DFT-r2SCAN gives KMnPO4 (P-1) a largest spin moment on one atom of 4.540 μB.
DFT-PBEsol gives Sr₂CrCoO₆ (P4/mmm, No. 123) a density of states within about 0.2 eV of the Fermi level of 0.592 states/eV per atom, a spin polarisation near the Fermi level of 15.77 % and a largest spin moment on one atom of 1.874 μB.
GFN1-xTB (tight binding) predicts that wurtzite copper(I) chloride (P6₃mc, No. 186) (+1% strain applied along the [1-100] axis) has a calculated band gap of 1.79 eV. When unstrained CuCl (F-43m) is measured, the band gap is 3.4 eV.
DFT-PBEsol predicts that PdNiGe (P3m1, No. 156) (under biaxial strain of +0.8% in the (0001) plane) (remark: doubtful: it relaxed to a cell whose proportions differ from the given one's by over 8%) has a volume of 13.3 Å³ per atom.